Computed values

HISS gives (V_O + F) near the interface of amorphous SiO₂ with overlying monoclinic HfO₂(001) (0.6 Å into the amorphous SiO2 from interface 1) (remark: one site in one model; a metastable level in HSE06; the same calculation in HSE06 missed its lab check) an E(+1/0) − Ev, m-HfO₂ of 6.07 eV.